Computed values

vdW-DF run on TaWO₅ in Amm2 finished: V/N = 14.1 Å³ per atom